DFT results

When Ga2Ge2O7 (space group P21/c) is calculated with r2SCAN shifted to the HSE06 gap, the n_∞ is 1.77, the optical dielectric constant is 3.13, the 589 nm refractive index is 1.79, the birefringence Δn at long wavelengths is 0.022, the Δn(589 nm) is 0.023 and the Abbe number is 47.
When CdTmKBr₆ (space group P3̄1c) is calculated with r2SCAN+rVV10 shifted to the HSE06 gap, the n_∞ is 1.81, the optical dielectric constant is 3.27, the 589 nm refractive index is 1.85, the birefringence Δn at long wavelengths is 0.021, the Δn(589 nm) is 0.026 and the Abbe number is 28.
We ran r2SCAN shifted to the HSE06 gap on VCuS₃ (space group Pnma) and found that its n_∞ is 4.21, its optical dielectric constant is 17.7, its 589 nm refractive index is 3.67, its birefringence Δn at long wavelengths is 1.233, its Δn(589 nm) is 1.115 and its threshold energy for direct absorption of 1 per micrometer is 0.86 eV.
We ran r2SCAN shifted to the HSE06 gap on Al₃EuPb₂O₈ (space group Pn3̄m) and found that its n_∞ is 1.86, its optical dielectric constant is 3.45, its 589 nm refractive index is 1.91, its threshold energy for direct absorption of 1 per micrometer is 2.74 eV, its computed optical absorption onset relative to E_g is 0.00 eV and its threshold energy for direct absorption of 10 per micrometer is 4.96 eV.